DFT results

Formula	Case	Method	Remark	300 °C reverse rate constant per site at unit coverages, log10(k/s⁻¹)
the reaction HI* → H* + I* on Si-terminated tetragonal MoSi2(112) precovered with 14.5 O per nm²	1.24 nm² cell	harmonic transition-state theory on optB88-vdW//rev-vdW-DF2	the same calculation in rev-vdW-DF2 missed its lab check on clean surfaces' barriers; the surface itself rearranges; the layer rearranges into a lower form than its reference; the layer has a lower arrangement that the search missed; may include a further rebuilding of the surface	-8.1